Calculated properties

We ran r2SCAN+rVV10 on the band of the bend of OH bonded to Al (mixed with the torsion of OH2 bonded to Al; Al-O stretch of OH bonded to Al; the lower in wavenumber of 2 such; 5 modes per cell) on AlN(0001) with H2O on one quarter of the topmost Al atoms and OH on all the others (1.0 nm² surface cell) (remark: the slab has an unscreened polarization field; noisy force constants) and found that its relative contribution of the named vibration to the band is 62 %. When the band of the bend of OH bonded to two Al and Mo (mixed with the bend of OH bonded to two Al; the 4th highest in wavenumber of 4 such; one mode per cell) at the reacting site after the step O-H* + MoOCl4 → O-MoOCl3* + HCl on hydroxylated alpha-Al2O3 (0001) carrying 15.3 × 10¹⁴ bridging OH/cm² (1.4 nm² surface cell) is calculated with r2SCAN+rVV10 (remark: the product may have lower forms; less sure, as it couples to atoms that were held), the relative contribution of the named vibration to the band is 41 %. We ran r2SCAN+rVV10 on the band of the skeletal bend at N bonded to two C and Hf (mixed with the skeletal bend at Hf bonded to three N and Si; the 3rd highest in wavenumber of 3 such; 2 modes per cell) at the reacting site after the step Si-H* + Hf(NEt2)4 → Si-Hf(NEt2)3* + HNEt2 on Si(100)-(2×1):H with one H bonded to each Si of every dimer (1.2 nm² surface cell) (remark: the product may have lower forms) and found that its relative contribution of the named vibration to the band is 40 %. We ran r2SCAN+rVV10 on the band of the rock of CH2 bonded to C and three Mo (one mode per cell) at the reacting site after the step Et* → CH2=CH2* + H* (earlier: Et is adsorbed alone) on pristine Mo(110) (1.1 nm² surface cell) (remark: the product may have lower forms) and found that its relative contribution of the named vibration to the band is 63 %. We ran r2SCAN+rVV10 on the band of the bend of CH bonded to two C and Ru (mixed with the C-C stretch of CH bonded to two C and Ru; the highest in wavenumber of 7 such; 2 modes per cell) at the reacting site after the step RuCp2 → Ru(C5H5)* + C5H5* on bare Ru(0001) (1.0 nm² cell) (remark: the product may have lower forms) and found that its relative contribution of the named vibration to the band is 62 %. When the band of the antisymmetric Hf-Cl stretch of Cl bonded to Hf (2 modes per cell) at the reacting site after the step O-H* + HfCl4 → O-HfCl3* + HCl on (0001) surface of α-quartz SiO2 bearing 9.7 geminal silanols per nm² (1.4 nm² surface cell) is calculated with r2SCAN+rVV10 (remark: the product may have lower forms; less sure, as it couples to atoms that were held), the relative contribution of the named vibration to the band is 59 %. We ran r2SCAN+rVV10 on the band of the rock of CH3 bonded to Pt (mixed with the bend of CH bonded to two C and Pt; 5 modes per cell) at the reacting site after the step Pt(MeCp)Me3 → Pt(MeCp)Me2* + Me* on bare Ir(111) (1.0 nm² cell) (remark: other bonds also changed, which the equation doesn't show; the product may have lower forms) and found that its relative contribution of the named vibration to the band is 70 %. We ran r2SCAN+rVV10 on the band of the bend of OH bonded to Ga (2 modes per cell) at the reacting site before the step O-H* + O-SiH2(NHtBu)* → (O)2SiH2* + tBuNH2 (earlier: SiH2(NHtBu)2 binds at O-H and loses NHtBu as tBuNH2) on amorphous InGaZnO4 surface carrying 6.9 × 10¹⁴ OH/cm² (1.2 nm² surface cell) (remark: one small patch, and a learned potential made the glass) and found that its relative contribution of the named vibration to the band is 32 %. We ran r2SCAN+rVV10 on the band of the Hf-O stretch of OH bonded to two Hf (mixed with the antisymmetric Hf-O stretch of O bonded to three Hf and Mo; one mode per cell) at the reacting site after the step O-H* + MoF6 → O-MoF5* + HF on OH-covered monoclinic HfO2(-111) (2.3 terminal OH nm⁻², 2.3 bridging OH nm⁻²) (1.3 nm² surface cell) (remark: other bonds also changed, which the equation doesn't show; the product may have lower forms; less sure, as it couples to atoms that were held) and found that its relative contribution of the named vibration to the band is 67 %. We ran r2SCAN+rVV10 on the band of the rock of CH3 bonded to Si (mixed with the rock of CH3 bonded to Si and W; the higher in wavenumber of 2 such; one mode per cell) at the reacting site after the step SiMe3(NMe2) → SiMe3* + NMe2* on pristine W(110) (1.1 nm² surface cell) (remark: the product may have lower forms) and found that its relative contribution of the named vibration to the band is 61 %. We ran r2SCAN+rVV10 on the band of the bend of OH bonded to two Zr (the 3rd highest in wavenumber of 3 such; 3 modes per cell) at the reacting site before the step O-H* + MoO2Cl2 → O-MoO2Cl* + HCl on (001) facet of monoclinic ZrO2 hydroxylated to 7.5 bridging OH sites per nm² (1.1 nm² surface cell) (remark: less sure, as it couples to atoms that were held) and found that its relative contribution of the named vibration to the band is 79 %. We ran r2SCAN+rVV10 on the band of the torsion of CH3 bonded to N (one mode per cell) at the reacting site after the step Hf(NMe2)4 → Hf(NMe2)3* + NMe2* on bare GaN(10-10) (1.0 nm² cell) (remark: the product may have lower forms) and found that its relative contribution of the named vibration to the band is 69 %.